Formula; System; Theory; Remark; Shift of the highest occupied level from its position in the polar Pca2_1 phase, using anion alignment [eV]; ΔE_CBM vs polar Pca21 phase (anion alignment) [eV]
ZrO2 + 3.12 at.% La + 3.12 at.% V (cation basis), orthorhombic Pbca, antipolar; zero stress, one Zr30LaVO64 special quasirandom structure (SQS); HSE06 on r2SCAN+rVV10 geometries; not checked against measurements; -0.10; -0.22